Simulation summary

SiC2N4 [Pn-3m, #224] by LDA => ⟨ε∞⟩ 2.612, zero-frequency electronic refractive index (directional average) 1.616, double refraction (ne − no) 0.000